Calculated properties

PBEsol run on TaNbAs2 [#44], -0.5% equibiaxial strain in (001) finished: volume = 17 Å³ per atom
PBE run on Au3CuSn4 [#12], -1% equibiaxial strain in (001) finished: density of states within about 0.2 eV of the Fermi level = 0.345 states/eV per atom, energy relative to the unstrained cell = 1.322 meV/atom, mean in-plane stress, positive in tension = -0.915 GPa
PBE+U run on NaCoF3 [Pnma] finished: net magnetic moment = 0.0 μB per atom
GFN1-xTB (tight binding) run on Bi3Se4 [R-3m], +1.6% uniaxial strain along [1-100] finished: energy relative to the unstrained cell = -11.96 meV/atom, uniaxial stress, positive in tension = -1.511 GPa